r2SCAN ΔSCF run on amorphous oxide of In and Zn in the atomic ratio 1:2, O atom (neighbours Zn at 2.02 Å (which has 5 O), Zn at 2.06 Å (4 O), In at 2.38 Å (6 O), In at 2.41 Å (6 O), In at 2.42 Å (6 O)), pristine, quenched model 4 (remark: not checked against measurements; a learned potential made the glass) finished: core-level O 1s binding-energy shift (relative to its element's mean in the defect-free film) = 0.00 eV